Computed values

Task: estimate the PET-OMat-S (machine-learned potential) result for tetragonal Cu8 Sc3 Si8 U1 in I4mm.
Answer: enthalpy of formation -0.37 eV/atom

Q: What does optB88-vdW give for an In atom occupying a Ca lattice site in hexagonal Ca1 Hg1 O2 in P6$_{3}$/mmc (1 of 8 replaced)?
A: The calculated widest gap in the density of states around E$_{F}$ is 1.727 eV and the calculated E$_{gap}$ (HOMO-LUMO) is 0.000 eV.

Task: estimate the HSE06 result for the (100) tetragonal Ir1 Mg2 Si2 surface in P4/mbm (6.2-Å-thick slab).
Answer: density of states N(E) averaged over approximately E$_{F}$ ± 0.2 eV 0.363 states/eV per atom

Q: What does HSE06 give for orthorhombic Fe1 Ga2 Ru3 in Amm2 (remark: doubtful: it includes the strain energy of another functional's geometry)?
A: The energy of mixing ΔE$_{mix}$ (reference states: Fe$_{2}$Ga and Ru$_{2}$Ga, both in space group Cmcm) is -120.2 meV/atom.

Task: estimate the r2SCAN result for tetragonal ordered Ir$_{2}$Mg$_{0.5}$Zn$_{0.5}$Al in I4/mmm.
Answer: transverse elastic wave velocity in the polycrystal 2.966 km s⁻¹ and Debye characteristic temperature from elastic data 410.4 K

Task: estimate the r2SCAN+SOC result for a neutral Ca vacancy defect in tetragonal Au2 Ca1 Mg2 in P4/mmm (30-atom cell, chemical potentials of the pure elements) (remark: doubtful: it includes the strain energy of another functional's geometry).
Answer: formation enthalpy 3.19 eV

Q: What does LDA give for a Zn atom occupying a Ga lattice site (site 5 of 8) in monoclinic ordered GaP$_{0.25}$As$_{0.625}$Sb$_{0.125}$ in Pm (1 of 16 replaced) (remark: doubtful: it includes the strain energy of another functional's geometry)?
A: The substitutional energy is 0.50 eV.

Q: What does PBEsol give for a neutral Sn-on-Ni antisite (next to 10 Ni and 2 Sn) in rhombohedral Ni5 Sn1 in R32 (24-atom host supercell) (remark: doubtful)?
A: The total spin moment per cell is 0.000 Bohr magnetons.

Task: estimate the HSE06 result for CdBe2HgTe4 in I-42m.
Answer: V/N 28.3 A^3/atom

Task: estimate the HSE06 result for a neutral N vacancy defect (next to 6 Zr) in triclinic N7 Ti3 Zr4 in P$\bar{1}$ (28-atom cell, chemical potentials of the pure elements) (remark: doubtful: it includes the strain energy of another functional's geometry).
Answer: formation enthalpy 3.31 eV

Q: What does r2SCAN+SOC give for the (110) tetragonal Hf2 Mg1 Zr1 surface in P4mm (6.6-Å-thick slab)?
A: The electron work function is 3.71 eV.

Q: What does N12-SX give for Bi substituting for Ge in Cu7Ge in Fm-3m (1 in 4) (remark: doubtful)?
A: The density of states N(E) averaged over approximately E$_{F}$ ± 0.4 eV is 0.225 states/eV per atom.